Within rev-vdW-DF2, the reaction Ni(dmap)2* → Ni(CH3N(CH3)CHCH(CH3)O)(dmap)* + H* on Ni/Si-terminated NiSi(111) precovered with 3.9 CH3 per nm² (1.54 nm² cell, dmap: 1-dimethylamino-2-propoxide) (remark: this method missed its lab check on clean surfaces' barriers; the layer rearranges into a higher form than its reference, and a lower one may exist) is found to have a transition-state energy relative to the gas-phase reactant of -0.52 eV.
the reaction Ru(C6H6)(tmm)* → Ru(CH2C(CH)CH2)(C6H6)* + H* on Ru(0001) precovered with 7.5 CO per nm² (1.59 nm² cell, tmm: trimethylenemethane) was studied in harmonic transition-state theory on RPBE//rev-vdW-DF2 (remark: any barrier to entering the layer is left out; may be too fast, as any rise to the separated fragments isn't counted), where its log10 of the reactive sticking probability at 300 °C, assuming no blocking by the layer equals -16.4.
CN on Al/Co-terminated CoAl(110) with 4.4 preadsorbed N atoms/nm² (in-plane cell area 0.91 nm²) was studied in optB88-vdW//rev-vdW-DF2 (remark: the same calculation in rev-vdW-DF2 missed its lab check on clean surfaces), where its formation energy taking CH$_4$(g), NH$_3$(g) and H$_2$(g) as reference states equals 1.82 eV and its coverage-induced change in adsorption energy from the clean surface (positive if weaker) equals 0.24 eV.
the protonolysis reaction WOCl$_2$I$_2$(g) + HI(g) → WOClI$_3$(g) + HCl(g) was studied in ωB97M-V//ωB97X-D3(BJ) (remark: this method missed its lab check on activation energies), where its H(TS) − H(separated reactants) at 298 K on the singlet (S = 0) surface equals 52.9 kJ mol⁻¹.